Relaxed structures from a DFT study of interstitial Li at the Si core of the basal 30° Shockley partial in SiC (P63mc)

They can include metastable forms and reference structures, such as a clean host or a free molecule. Learned potentials proposed many of the starting structures, and made any amorphous part.

The defect in the dipole's cell (C448LiSi448, charge +1), relaxed in r2SCAN:
897
Lattice="19.1785 -20.1684 -0.681 18.2296 20.1684 0.7312 0 0 12.3107" pbc="T T T"
Si 11.869 0.265 0.046
Si 20.806 -2.202 0.126
C 15.398 -0.33 0.086
C 17.269 -17.957 0.192
Si 20.835 -17.334 0.196
C 20.886 -15.444 0.249
C 20.893 -5.358 0.238
Si 19.101 -4.731 0.226
C 19.047 -2.836 0.155
C 24.443 -2.795 0.175
Si 15.491 -2.218 0.192
Si 26.228 -2.127 0.175
C 15.553 -15.433 0.285
Si 19.114 -14.81 0.26
C 19.14 -12.915 0.29
C 24.501 -12.93 0.313
Si 15.587 -12.286 0.325
Si 20.925 -12.293 0.291
C 15.593 -10.402 0.324
C 20.93 -10.402 0.301
Si 17.369 -9.772 0.301
Si 22.712 -9.771 0.321
C 17.362 -7.879 0.283
C 22.702 -7.87 0.313
Si 15.582 -7.259 0.297
Si 20.915 -7.25 0.281
C 15.562 -5.374 0.27
C 26.278 -5.314 0.348
Si 13.782 -4.754 0.31
Si 24.475 -4.703 0.271
C 13.743 -2.861 0.275
Si 10.25 -2.317 0.336
C 13.807 -12.9 0.364
C 10.256 -10.383 0.426
C 26.288 -10.409 0.382
Si 12.037 -9.768 0.375
Si 28.071 -9.777 0.449
C 12.033 -7.888 0.355
Si 10.253 -7.281 0.417
Si 26.282 -7.227 0.386
C 10.249 -5.41 0.421
C 28.066 -7.862 0.475
Si 8.479 -4.782 0.495
Si 29.895 -4.707 0.547
C 8.486 -2.905 0.535
C 31.672 -5.353 0.598
C 29.932 -2.805 0.619
Si 8.667 0.248 0.591
C 3.219 -2.844 0.666
Si 4.998 -2.221 0.65
Si 31.75 -2.188 0.698
C 5.072 -0.327 0.749
Si 3.324 0.312 0.777
Si 35.424 0.321 0.837
C 31.858 -0.293 0.858
Si 30.107 0.356 0.925
C 3.424 2.202 0.874
Si 7.05 2.785 0.938
C 8.848 2.114 0.989
C 30.204 2.243 1.034
Si 33.742 2.848 0.962
C 7.09 4.683 0.995
Si 5.303 5.334 0.964
Si 7.112 7.854 1.039
Si 28.483 2.95 1.14
Si 10.699 5.293 1.121
Si 32.021 5.38 1.069
C 10.691 7.208 1.123
C 28.489 4.817 1.165
Si 26.713 5.427 1.239
C 26.71 7.302 1.231
Si 12.474 7.849 1.205
Si 28.488 7.917 1.171
C 12.466 9.75 1.215
Si 24.925 10.405 1.227
C 24.928 12.284 1.223
Si 12.473 12.918 1.248
C 25.003 2.256 1.317
C 12.499 4.682 1.258
C 23.184 4.753 1.322
Si 16.078 5.348 1.327
Si 21.404 5.374 1.341
C 16.054 7.245 1.283
C 21.385 7.265 1.309
Si 17.829 7.875 1.304
Si 23.153 7.901 1.283
C 17.819 9.764 1.292
C 23.149 9.779 1.265
Si 14.25 10.386 1.261
Si 19.597 10.399 1.292
C 14.253 12.289 1.282
C 19.603 12.292 1.299
Si 17.828 12.914 1.308
Si 23.158 12.911 1.269
C 17.852 14.804 1.339
C 23.173 14.793 1.301
Si 16.083 15.436 1.339
Si 21.41 15.432 1.337
Si 25.12 0.363 1.424
C 14.343 2.189 1.421
C 19.71 2.215 1.428
Si 12.525 2.785 1.353
Si 17.919 2.837 1.426
Si 23.224 2.867 1.369
C 17.868 4.725 1.358
C 16.132 17.332 1.4
Si 17.924 17.963 1.417
C 23.371 -0.294 1.513
Si 19.806 0.32 1.534
C 18.002 19.859 1.494
C 18.061 -0.322 1.575
Si 14.453 0.298 1.599
C 19.929 -17.96 1.721
Si 18.167 -17.329 1.74
C 16.394 -2.846 1.731
C 21.72 -2.826 1.683
Si 18.148 -2.211 1.684
Si 23.478 -2.183 1.66
C 12.665 -0.351 1.693
C 18.214 -15.44 1.794
Si 16.447 -14.804 1.825
Si 21.793 -14.818 1.797
C 21.818 -12.919 1.828
Si 18.252 -12.29 1.834
Si 23.606 -12.299 1.85
C 18.259 -10.402 1.839
Si 20.038 -9.771 1.837
C 14.695 -7.878 1.846
C 20.03 -7.874 1.822
Si 18.246 -7.254 1.815
C 18.225 -5.365 1.778
C 23.576 -5.349 1.806
Si 16.44 -4.739 1.791
Si 21.776 -4.725 1.768
C 27.195 -2.764 1.781
Si 12.828 -2.233 1.806
C 16.47 -12.912 1.855
Si 12.927 -12.266 1.913
C 12.929 -10.392 1.906
C 23.609 -10.401 1.867
Si 14.704 -9.768 1.866
Si 25.393 -9.77 1.911
C 25.386 -7.857 1.916
Si 12.914 -7.263 1.882
Si 23.593 -7.245 1.853
C 12.894 -5.377 1.866
Si 11.114 -4.755 1.943
Si 27.19 -4.692 1.889
C 11.067 -2.83 1.95
Si 9.364 -9.767 1.975
C 9.362 -7.894 1.962
Si 7.589 -7.272 2.022
Si 28.967 -7.239 2.033
C 7.597 -5.398 2.045
C 28.974 -5.331 2.05
Si 5.838 -4.748 2.105
Si 7.665 -2.258 2.117
Si 29.018 -2.154 2.143
Si 32.585 -4.727 2.159
C 5.876 -2.855 2.163
C 32.637 -2.829 2.226
Si 2.348 -2.209 2.216
C 7.826 -0.367 2.195
Si 34.437 -2.202 2.266
C 2.418 -0.314 2.294
Si 0.666 0.318 2.317
Si 6.025 0.287 2.277
C 29.152 -0.257 2.443
C 34.527 -0.306 2.364
Si 32.776 0.333 2.394
C 6.125 2.174 2.445
Si 4.344 2.818 2.43
C 32.847 2.222 2.498
C 4.394 4.711 2.487
Si 9.781 2.725 2.619
Si 31.1 2.87 2.563
C 9.792 4.643 2.625
C 31.127 4.756 2.615
Si 8.001 5.305 2.559
C 8.008 7.218 2.584
C 27.59 2.417 2.697
Si 29.377 5.44 2.681
C 29.379 7.31 2.698
Si 9.794 7.844 2.652
C 9.788 9.751 2.679
Si 11.571 10.385 2.745
Si 25.83 2.952 2.819
C 25.82 4.812 2.8
Si 13.396 5.327 2.799
Si 24.047 5.41 2.844
C 13.377 7.229 2.76
C 18.722 7.254 2.85
C 24.041 7.29 2.821
Si 15.155 7.864 2.81
Si 20.494 7.886 2.845
Si 25.816 7.913 2.775
C 15.145 9.757 2.806
C 20.486 9.771 2.829
C 25.815 9.783 2.758
Si 16.926 10.393 2.829
Si 22.262 10.405 2.809
C 11.57 12.295 2.772
C 16.932 12.29 2.842
C 22.267 12.292 2.811
Si 15.154 12.912 2.83
Si 20.495 12.916 2.839
C 11.608 2.135 2.896
C 22.364 2.228 2.931
Si 15.24 2.823 2.949
C 15.193 4.712 2.867
C 20.53 4.735 2.893
Si 18.746 5.361 2.889
C 15.179 14.805 2.862
C 20.516 14.802 2.87
Si 18.749 15.435 2.888
C 18.794 17.33 2.946
C 25.978 -0.315 2.99
Si 22.457 0.335 3.037
Si 27.606 0.624 3.025
C 17.04 2.205 2.974
Si 20.578 2.848 2.952
C 15.405 -0.334 3.131
C 20.711 -0.313 3.09
Si 17.149 0.31 3.087
C 19.051 -2.835 3.237
C 24.382 -2.832 3.24
Si 20.813 -2.202 3.209
Si 26.12 -2.243 3.158
C 17.268 -17.957 3.271
Si 20.836 -17.334 3.271
C 20.887 -15.444 3.326
Si 19.114 -14.81 3.337
C 15.563 -5.375 3.345
C 20.895 -5.356 3.318
Si 19.102 -4.731 3.306
Si 24.455 -4.731 3.348
C 13.743 -2.866 3.332
Si 15.491 -2.222 3.257
Si 11.793 0.255 3.294
C 15.551 -15.433 3.364
C 13.805 -12.9 3.442
C 19.14 -12.915 3.368
C 24.499 -12.927 3.391
Si 15.586 -12.285 3.401
Si 20.925 -12.293 3.368
C 15.593 -10.402 3.399
C 20.931 -10.401 3.379
Si 17.369 -9.772 3.378
Si 22.713 -9.77 3.4
C 12.034 -7.888 3.433
C 17.362 -7.879 3.359
C 22.705 -7.867 3.393
Si 15.583 -7.259 3.375
Si 20.916 -7.249 3.359
C 26.275 -5.312 3.429
Si 13.783 -4.756 3.383
C 10.257 -10.383 3.505
C 26.288 -10.409 3.461
Si 12.038 -9.768 3.451
Si 28.071 -9.778 3.528
Si 10.253 -7.282 3.485
Si 26.282 -7.23 3.465
C 10.248 -5.413 3.491
C 28.066 -7.863 3.554
Si 8.476 -4.788 3.584
Si 29.897 -4.714 3.619
C 8.474 -2.915 3.646
Si 10.229 -2.315 3.597
C 31.673 -5.355 3.674
C 3.219 -2.844 3.737
C 29.942 -2.808 3.68
Si 4.999 -2.221 3.719
Si 31.762 -2.193 3.767
C 5.082 -0.327 3.792
Si 3.329 0.311 3.834
Si 8.594 0.262 3.841
C 31.875 -0.297 3.917
Si 35.422 0.322 3.918
C 3.427 2.201 3.948
Si 30.145 0.35 3.99
Si 7.036 2.801 4.023
Si 33.741 2.848 4.041
Si 5.3 5.339 4.042
C 8.813 2.138 4.085
C 30.197 2.249 4.107
C 7.082 4.693 4.075
Si 32.02 5.38 4.148
Si 7.111 7.854 4.117
C 10.219 -0.506 4.159
Si 28.493 3.018 4.211
C 28.495 4.857 4.238
Si 10.701 5.293 4.196
C 10.692 7.208 4.199
C 12.505 4.687 4.329
Si 26.709 5.44 4.318
C 26.708 7.31 4.31
Si 12.474 7.848 4.283
Si 28.489 7.916 4.25
C 12.466 9.749 4.293
C 23.149 9.781 4.343
Si 14.25 10.386 4.339
Si 24.926 10.406 4.304
C 24.929 12.286 4.299
Si 12.475 12.915 4.325
Si 23.158 12.912 4.345
C 25.007 2.263 4.394
Si 12.538 2.795 4.425
Si 23.22 2.873 4.449
C 17.866 4.724 4.436
C 23.184 4.757 4.4
Si 16.077 5.347 4.405
Si 21.403 5.376 4.42
C 16.053 7.244 4.361
C 21.384 7.266 4.387
Si 17.828 7.875 4.382
Si 23.152 7.904 4.362
C 17.819 9.764 4.37
Si 19.597 10.399 4.37
C 14.254 12.288 4.359
C 19.603 12.292 4.377
Si 17.828 12.914 4.386
C 17.852 14.804 4.418
C 23.174 14.794 4.373
Si 16.082 15.436 4.417
Si 21.41 15.432 4.412
Li 27.163 -0.979 4.544
Si 25.063 0.375 4.519
C 14.359 2.191 4.494
C 19.707 2.214 4.505
Si 17.916 2.835 4.504
C 16.131 17.333 4.479
Si 17.923 17.963 4.496
C 23.352 -0.301 4.605
Si 19.799 0.32 4.612
C 18 19.858 4.576
C 18.045 -0.321 4.652
Si 14.538 0.297 4.662
C 19.933 -17.961 4.798
Si 18.169 -17.329 4.817
C 16.384 -2.842 4.809
C 21.731 -2.825 4.771
Si 18.142 -2.209 4.762
Si 23.494 -2.187 4.765
C 12.848 -0.366 4.75
C 18.215 -15.44 4.871
Si 16.448 -14.803 4.902
Si 21.789 -14.814 4.876
C 16.47 -12.911 4.932
C 21.816 -12.916 4.906
Si 18.252 -12.29 4.912
Si 23.605 -12.299 4.928
C 18.259 -10.402 4.916
C 23.609 -10.401 4.946
Si 14.708 -9.774 4.944
Si 20.038 -9.771 4.915
C 14.706 -7.891 4.923
C 20.029 -7.874 4.9
Si 18.245 -7.254 4.892
Si 23.594 -7.243 4.938
C 12.928 -5.416 4.943
C 18.222 -5.364 4.856
C 23.578 -5.344 4.896
Si 16.435 -4.737 4.869
Si 21.777 -4.724 4.851
C 27.194 -2.792 4.904
Si 12.874 -2.26 4.88
Si 12.926 -12.266 4.992
C 12.929 -10.391 4.984
Si 25.393 -9.77 4.99
C 9.365 -7.886 5.04
C 25.386 -7.856 4.996
Si 12.93 -7.283 4.96
Si 11.154 -4.835 5.017
Si 27.189 -4.7 4.984
C 11.168 -3.007 5.02
Si 9.366 -9.763 5.053
Si 7.588 -7.274 5.101
Si 28.969 -7.24 5.112
C 7.589 -5.402 5.125
C 28.978 -5.33 5.129
Si 5.828 -4.754 5.183
Si 32.584 -4.728 5.238
C 5.843 -2.869 5.243
Si 7.602 -2.25 5.199
Si 29.098 -2.208 5.245
C 32.632 -2.827 5.306
Si 2.355 -2.209 5.293
Si 34.435 -2.202 5.345
C 7.614 -0.357 5.295
C 2.438 -0.314 5.37
C 34.517 -0.306 5.444
Si 0.676 0.317 5.393
Si 5.928 0.303 5.368
C 29.25 -0.292 5.534
Si 32.764 0.332 5.481
Si 27.684 0.716 5.525
C 6.101 2.188 5.525
Si 4.333 2.83 5.51
C 32.843 2.22 5.575
Si 31.096 2.869 5.648
C 4.388 4.719 5.565
Si 8.003 5.306 5.636
Si 9.8 2.738 5.686
C 9.798 4.651 5.702
C 31.124 4.755 5.694
C 8.009 7.218 5.662
Si 9.794 7.843 5.73
C 27.628 2.478 5.799
Si 29.376 5.438 5.775
C 13.375 7.226 5.839
C 29.378 7.308 5.782
C 9.788 9.75 5.756
C 25.816 9.786 5.836
Si 11.571 10.385 5.823
C 11.572 12.294 5.85
C 10.245 -0.514 5.899
Si 25.837 2.954 5.909
C 15.191 4.712 5.948
C 25.823 4.813 5.877
Si 13.394 5.323 5.88
Si 24.049 5.412 5.924
C 18.722 7.255 5.927
C 24.042 7.291 5.899
Si 15.155 7.863 5.888
Si 20.493 7.886 5.924
Si 25.817 7.915 5.856
C 15.145 9.756 5.884
C 20.487 9.771 5.907
Si 16.926 10.392 5.906
Si 22.262 10.407 5.887
C 16.932 12.29 5.92
C 22.268 12.294 5.889
Si 15.154 12.912 5.908
Si 20.496 12.916 5.917
C 15.178 14.806 5.94
C 20.518 14.803 5.948
C 11.639 2.154 5.955
C 22.361 2.229 6.006
Si 15.237 2.822 6.03
Si 20.577 2.849 6.029
C 20.529 4.736 5.97
Si 18.746 5.361 5.967
Si 18.751 15.436 5.966
C 18.798 17.331 6.023
C 26.099 -0.233 6.066
Si 22.445 0.336 6.123
C 17.038 2.205 6.056
C 15.398 -0.33 6.241
C 20.703 -0.313 6.166
Si 11.869 0.265 6.201
Si 17.147 0.311 6.185
C 17.269 -17.957 6.346
C 19.05 -2.835 6.312
C 24.447 -2.791 6.337
Si 15.491 -2.218 6.347
Si 20.811 -2.201 6.288
Si 20.835 -17.334 6.351
C 15.553 -15.433 6.441
C 20.886 -15.444 6.404
Si 19.114 -14.81 6.415
C 19.14 -12.915 6.446
Si 20.925 -12.293 6.446
C 17.362 -7.879 6.438
Si 20.916 -7.249 6.438
C 15.562 -5.374 6.425
C 20.895 -5.356 6.396
Si 19.102 -4.731 6.383
Si 24.476 -4.705 6.431
C 13.743 -2.861 6.43
Si 26.232 -2.163 6.397
C 13.806 -12.9 6.52
C 24.501 -12.93 6.469
Si 15.586 -12.285 6.48
C 15.593 -10.402 6.48
C 20.931 -10.401 6.457
C 26.288 -10.409 6.539
Si 12.038 -9.768 6.531
Si 17.369 -9.772 6.456
Si 22.712 -9.77 6.478
C 12.033 -7.888 6.511
C 22.704 -7.868 6.472
Si 15.582 -7.259 6.453
Si 26.283 -7.229 6.548
C 26.28 -5.316 6.515
Si 13.782 -4.754 6.466
Si 10.25 -2.317 6.492
C 10.257 -10.382 6.583
Si 28.071 -9.778 6.606
C 28.067 -7.863 6.632
Si 10.253 -7.281 6.572
C 10.249 -5.41 6.576
Si 8.479 -4.782 6.651
Si 29.9 -4.72 6.709
C 8.486 -2.905 6.69
Si 8.667 0.248 6.747
C 31.675 -5.357 6.754
C 3.219 -2.844 6.821
C 29.949 -2.816 6.788
Si 4.998 -2.221 6.806
Si 31.763 -2.191 6.858
C 5.072 -0.327 6.904
Si 3.324 0.312 6.933
C 31.859 -0.295 7.011
Si 35.424 0.322 6.992
C 3.424 2.202 7.029
Si 30.107 0.35 7.094
C 8.848 2.114 7.144
Si 7.05 2.785 7.093
Si 33.742 2.848 7.117
Si 5.303 5.334 7.119
C 30.203 2.243 7.19
C 7.09 4.683 7.151
Si 32.021 5.38 7.227
Si 7.112 7.854 7.195
Si 28.492 2.974 7.334
C 28.492 4.832 7.333
Si 10.699 5.293 7.277
C 10.691 7.208 7.279
Si 28.488 7.918 7.33
C 12.499 4.682 7.413
Si 26.712 5.432 7.401
C 16.054 7.245 7.439
C 26.71 7.306 7.388
Si 12.474 7.848 7.361
Si 23.152 7.903 7.44
C 12.466 9.75 7.371
C 17.819 9.764 7.447
C 23.149 9.78 7.421
Si 14.25 10.385 7.417
Si 19.597 10.399 7.448
Si 24.925 10.405 7.383
C 14.255 12.287 7.437
C 24.928 12.285 7.378
Si 12.475 12.914 7.404
Si 23.158 12.911 7.425
C 25.003 2.262 7.465
Si 12.525 2.785 7.509
Si 23.223 2.869 7.524
C 17.867 4.725 7.513
C 23.183 4.756 7.477
Si 16.078 5.348 7.483
Si 21.403 5.375 7.498
C 21.384 7.266 7.464
Si 17.829 7.875 7.459
C 19.604 12.292 7.455
Si 17.828 12.914 7.464
C 17.853 14.804 7.495
C 23.173 14.793 7.456
Si 16.083 15.436 7.494
Si 21.41 15.432 7.492
Si 25.117 0.369 7.577
C 14.343 2.189 7.577
C 19.709 2.215 7.583
Si 17.918 2.837 7.582
C 16.133 17.332 7.555
Si 17.924 17.963 7.572
C 18.003 19.858 7.649
C 18.061 -0.322 7.73
C 23.369 -0.291 7.66
Si 19.805 0.321 7.69
C 21.732 -2.822 7.845
Si 18.148 -2.21 7.84
Si 23.499 -2.177 7.839
C 12.664 -0.351 7.849
Si 14.453 0.298 7.755
C 19.93 -17.96 7.876
Si 18.167 -17.329 7.895
C 18.215 -15.44 7.949
C 18.225 -5.365 7.934
Si 16.44 -4.739 7.946
Si 21.78 -4.721 7.927
C 16.394 -2.846 7.886
Si 16.448 -14.804 7.98
Si 21.793 -14.818 7.952
C 16.471 -12.912 8.01
C 21.818 -12.919 7.983
Si 18.252 -12.29 7.99
Si 23.606 -12.299 8.005
C 18.259 -10.402 7.994
C 23.609 -10.401 8.023
Si 14.704 -9.768 8.022
Si 20.038 -9.771 7.992
C 14.695 -7.878 8.001
C 20.029 -7.874 7.978
Si 12.913 -7.263 8.038
Si 18.246 -7.254 7.97
Si 23.596 -7.239 8.013
C 12.894 -5.377 8.021
C 23.581 -5.34 7.968
C 27.202 -2.746 7.981
Si 12.828 -2.233 7.962
Si 12.927 -12.266 8.07
C 12.929 -10.392 8.061
Si 9.364 -9.768 8.131
Si 25.393 -9.769 8.068
C 9.362 -7.894 8.117
C 25.386 -7.856 8.075
Si 11.113 -4.755 8.098
Si 27.19 -4.678 8.062
C 11.067 -2.83 8.105
Si 7.589 -7.272 8.177
Si 28.966 -7.238 8.19
C 7.597 -5.398 8.2
C 28.974 -5.331 8.209
Si 5.838 -4.748 8.26
Si 32.587 -4.729 8.316
C 5.875 -2.855 8.319
Si 7.665 -2.258 8.272
Si 29.027 -2.153 8.311
C 32.641 -2.831 8.385
Si 2.348 -2.209 8.371
Si 34.439 -2.202 8.423
C 7.826 -0.367 8.35
C 2.418 -0.314 8.449
Si 6.025 0.287 8.432
C 34.528 -0.307 8.519
Si 0.666 0.318 8.472
C 29.161 -0.266 8.597
Si 32.778 0.332 8.552
C 6.125 2.174 8.6
Si 4.344 2.818 8.585
C 4.394 4.711 8.642
C 32.849 2.221 8.652
Si 31.102 2.868 8.723
Si 8.001 5.305 8.714
C 8.009 7.218 8.739
Si 9.781 2.725 8.774
C 9.792 4.644 8.78
C 31.128 4.755 8.771
Si 29.378 5.44 8.85
Si 9.794 7.844 8.808
C 9.788 9.751 8.835
C 27.594 2.379 8.858
C 13.377 7.229 8.915
C 29.38 7.31 8.859
Si 25.816 7.912 8.933
C 25.815 9.783 8.914
Si 11.571 10.386 8.901
C 11.57 12.295 8.928
Si 25.839 2.935 8.979
C 15.193 4.712 9.022
C 20.53 4.735 9.048
C 25.823 4.802 8.956
Si 13.396 5.327 8.954
Si 18.746 5.361 9.045
Si 24.05 5.405 9.001
C 18.722 7.254 9.005
C 24.042 7.287 8.976
Si 15.155 7.863 8.966
Si 20.494 7.886 9.001
C 15.145 9.757 8.962
C 20.486 9.771 8.985
Si 16.927 10.392 8.984
Si 22.262 10.405 8.965
C 16.933 12.289 8.998
C 22.267 12.292 8.967
Si 15.155 12.911 8.986
Si 20.495 12.916 8.995
C 15.18 14.805 9.018
C 20.516 14.802 9.026
Si 18.749 15.435 9.044
C 25.954 -0.287 9.122
C 11.608 2.135 9.051
C 17.04 2.205 9.13
C 22.364 2.229 9.084
Si 15.24 2.823 9.104
Si 20.579 2.848 9.107
C 18.794 17.33 9.102
C 20.711 -0.312 9.243
Si 17.15 0.31 9.243
Si 22.459 0.336 9.192
Si 27.593 0.558 9.221
C 15.405 -0.334 9.286
C 17.269 -17.957 9.426
Si 20.836 -17.334 9.427
C 19.052 -2.834 9.391
C 24.432 -2.804 9.412
Si 15.491 -2.222 9.412
Si 20.814 -2.201 9.364
Si 26.207 -2.143 9.43
Si 11.793 0.255 9.45
C 15.553 -15.434 9.52
C 20.887 -15.444 9.482
Si 19.114 -14.81 9.492
C 19.141 -12.915 9.523
C 24.499 -12.927 9.546
Si 20.925 -12.293 9.523
C 20.931 -10.401 9.534
Si 17.369 -9.772 9.533
C 17.361 -7.88 9.514
C 22.704 -7.866 9.548
Si 15.582 -7.26 9.53
Si 20.916 -7.248 9.514
C 15.563 -5.375 9.5
C 20.895 -5.356 9.472
Si 13.782 -4.756 9.538
Si 19.103 -4.73 9.461
Si 24.471 -4.704 9.508
C 13.743 -2.866 9.487
C 13.807 -12.901 9.598
Si 15.586 -12.286 9.557
C 15.593 -10.402 9.554
C 26.288 -10.409 9.616
Si 12.037 -9.769 9.607
Si 22.713 -9.769 9.555
C 12.033 -7.889 9.588
Si 10.253 -7.282 9.64
Si 26.283 -7.224 9.624
C 10.248 -5.413 9.646
C 26.279 -5.309 9.59
C 10.256 -10.384 9.661
Si 28.071 -9.776 9.684
C 28.066 -7.862 9.71
Si 8.476 -4.788 9.739
C 31.674 -5.354 9.83
Si 29.898 -4.706 9.778
C 8.474 -2.915 9.801
C 29.941 -2.806 9.84
Si 10.229 -2.315 9.752
C 3.219 -2.844 9.893
Si 4.999 -2.221 9.875
Si 31.757 -2.193 9.925
C 5.082 -0.327 9.947
Si 3.329 0.311 9.989
Si 8.594 0.262 9.996
C 31.88 -0.298 10.071
Si 30.147 0.346 10.147
Si 35.422 0.321 10.074
C 3.427 2.201 10.103
C 8.813 2.138 10.24
Si 7.036 2.801 10.178
Si 33.742 2.847 10.196
C 7.082 4.693 10.23
Si 5.3 5.339 10.198
C 10.219 -0.506 10.315
C 30.203 2.244 10.261
Si 32.021 5.379 10.304
Si 7.112 7.854 10.273
Si 28.484 2.979 10.378
C 28.492 4.833 10.398
Si 10.701 5.293 10.351
C 10.692 7.208 10.355
Si 12.474 7.848 10.438
Si 28.488 7.915 10.407
C 12.466 9.75 10.449
C 25.002 2.252 10.548
C 12.505 4.687 10.484
Si 26.711 5.427 10.475
C 16.053 7.244 10.517
C 21.385 7.265 10.542
C 26.709 7.302 10.465
Si 17.828 7.875 10.537
Si 23.153 7.901 10.518
C 17.818 9.764 10.525
C 23.15 9.779 10.499
Si 14.25 10.386 10.495
Si 19.597 10.399 10.525
Si 24.926 10.405 10.46
C 14.254 12.288 10.515
C 19.603 12.292 10.533
C 24.929 12.285 10.455
Si 12.474 12.917 10.481
Si 17.828 12.914 10.542
Si 23.158 12.912 10.501
C 23.174 14.794 10.529
C 14.359 2.191 10.649
Si 12.538 2.795 10.58
Si 23.225 2.868 10.604
C 17.866 4.724 10.591
C 23.184 4.753 10.555
Si 16.077 5.347 10.561
Si 21.405 5.374 10.575
C 17.852 14.804 10.573
Si 16.083 15.436 10.573
Si 21.41 15.432 10.567
C 16.132 17.333 10.636
Si 25.074 0.354 10.669
C 19.708 2.214 10.66
Si 17.916 2.835 10.659
Si 17.924 17.963 10.652
C 18.001 19.858 10.732
C 18.046 -0.321 10.808
C 23.348 -0.3 10.757
Si 14.538 0.297 10.817
Si 19.801 0.32 10.766
C 21.729 -2.826 10.923
Si 18.141 -2.21 10.916
Si 23.496 -2.186 10.914
C 12.849 -0.366 10.905
C 19.933 -17.961 10.953
Si 18.169 -17.33 10.973
C 18.216 -15.44 11.027
Si 21.789 -14.814 11.031
Si 18.244 -7.254 11.047
C 18.221 -5.365 11.01
C 23.579 -5.341 11.047
Si 16.435 -4.737 11.024
Si 21.779 -4.723 11.004
C 16.383 -2.842 10.964
C 27.207 -2.728 11.037
Si 12.874 -2.26 11.036
Si 16.449 -14.804 11.058
C 16.471 -12.911 11.088
C 21.816 -12.917 11.061
Si 12.926 -12.268 11.147
Si 18.252 -12.29 11.067
Si 23.606 -12.3 11.083
C 12.929 -10.393 11.139
C 18.259 -10.402 11.072
C 23.609 -10.402 11.1
Si 14.708 -9.774 11.099
Si 20.037 -9.771 11.07
Si 25.392 -9.77 11.145
C 14.706 -7.892 11.079
C 20.028 -7.874 11.055
C 25.385 -7.857 11.15
Si 12.93 -7.283 11.115
Si 23.595 -7.24 11.09
C 12.928 -5.416 11.099
Si 27.191 -4.666 11.131
Si 9.365 -9.763 11.208
C 9.364 -7.886 11.195
Si 11.154 -4.835 11.172
C 11.168 -3.007 11.175
Si 7.587 -7.273 11.256
Si 28.966 -7.232 11.266
C 7.589 -5.402 11.28
C 28.975 -5.322 11.284
Si 5.828 -4.754 11.339
Si 32.583 -4.726 11.394
C 5.843 -2.868 11.398
Si 2.355 -2.209 11.449
Si 7.602 -2.25 11.354
Si 29.052 -2.162 11.377
C 32.631 -2.827 11.463
Si 34.433 -2.202 11.501
C 7.614 -0.357 11.45
C 2.438 -0.314 11.525
Si 0.676 0.317 11.549
Si 5.928 0.303 11.524
C 34.518 -0.307 11.6
Si 32.764 0.331 11.636
Si 27.638 0.553 11.582
C 29.273 -0.294 11.69
C 6.101 2.187 11.68
C 32.845 2.22 11.73
Si 4.333 2.83 11.665
C 4.388 4.718 11.721
Si 9.8 2.738 11.842
Si 31.097 2.866 11.8
C 31.126 4.753 11.848
Si 8.003 5.306 11.791
C 8.009 7.218 11.817
C 27.621 2.371 11.94
C 9.798 4.651 11.857
Si 29.374 5.43 11.926
C 29.378 7.303 11.936
Si 9.794 7.843 11.885
C 9.788 9.75 11.912
C 25.828 4.793 12.032
Si 13.394 5.323 12.035
C 13.375 7.226 11.994
Si 15.155 7.863 12.044
Si 25.817 7.912 12.01
C 15.144 9.757 12.039
C 25.816 9.784 11.991
Si 11.57 10.387 11.978
Si 22.262 10.406 12.042
C 11.57 12.297 12.005
C 22.268 12.294 12.044
C 10.245 -0.514 12.054
C 11.639 2.154 12.11
Si 25.853 2.921 12.058
C 15.192 4.711 12.103
C 20.53 4.735 12.125
Si 18.746 5.361 12.122
Si 24.054 5.401 12.078
C 18.723 7.254 12.082
C 24.044 7.285 12.054
Si 20.494 7.886 12.079
C 20.487 9.771 12.062
Si 16.926 10.393 12.062
C 16.932 12.29 12.075
Si 15.154 12.912 12.064
Si 20.496 12.916 12.072
C 15.178 14.806 12.096
C 20.518 14.803 12.103
Si 18.751 15.436 12.121
C 26.059 -0.252 12.226
C 17.039 2.205 12.212
C 22.361 2.228 12.162
Si 15.237 2.822 12.185
Si 20.578 2.848 12.184
C 18.798 17.33 12.179
C 20.705 -0.313 12.322
Si 17.147 0.311 12.34
Si 22.449 0.335 12.276
